formula	symmetry	system	method	remark	magnetic moment [μB/atom]
FeHf2Mn3	R-3m	+2.25% (10-10) biaxial strain, out-of-plane dimension fixed	PBEsol	-	0.6
Fe2Ni3Pd3	Pmmm	-3% (001) biaxial strain, out-of-plane dimension fixed	PBEsol	-	1.1
Fe3Mn	P6_3/mmc	-	AM05	-	0.0
AgFe2SbTe4	Fmm2	-	r²SCAN	not the ground state	0.9
FeSbZr	P6_3mc	-	r²SCAN	-	0.5
IrMnPt6	I4/mmm	+2.4% (001) biaxial strain	r²SCAN	-	0.0
CCoFe2Lu	P4/mmm	-	r²SCAN	doubtful: two programs disagree under PBEsol	1.2
CoGeNi2	P4/mmm	-	vdW-DF-C09	-	0.2